First-principles data

Calculations on a periodically ordered alloy containing 1 In_Ga per 4 Ga lattice sites in gallium nitride (P6_3mc) (wurtzite-type, uncharged Ga3InN4 cell in space group P3m1 with full (0001) monolayers of In) with r2SCAN (remark: good to about 1 Å³) yield a volume change per In atom relative to the pure host of 8.0 Å^3.